Computed values

With PBEsol+DMFT, we obtain for L12 Pd3Ti a largest screened d-shell local moment in the paramagnetic phase of 0.215 Bohr magnetons and a highest instantaneous on-site magnetic moment of the d electrons of 1.603 Bohr magnetons.